First-principles data

| formula | space group | theory | bulk modulus [GPa] |
|---|---|---|---|
| LaIn2AuO6 | P-1 | MACE-MPA-0 (machine-learned potential) | 116 |